With r2SCAN ΔSCF on r2SCAN+rVV10 geometries, we obtain for a surface Al atom (bonded to F and 3 N; 1.7 Å below the adsorbate-free surface's top heavy atom; one of 2 alike) beside intact adsorbed SiCl4 on (0001) surface of AlN with three fluorine atoms for every four outermost aluminum atoms (surface coverage 1.00 nm⁻²) (remark: its lab check passed, but had no case like this; the slab has an unscreened polarization field; at best metastable, as a reacted form is lower; a bond of the surface opens) an Al 2p3/2 XPS shift due to final-state effects, measured from the substrate's own peak of 0.41 eV.